DFT results

According to r²SCAN, a (30$\bar{1}$) slab of bismuth cobalt indium oxide Bi$_{12}$CoIn$_3$O$_{28}$ in C2 (non-spin-polarized) has an IP of 5.91 eV.
According to r²SCAN+rVV10, low-barium disilicate has a magnetization M of 0.00 μB per atom.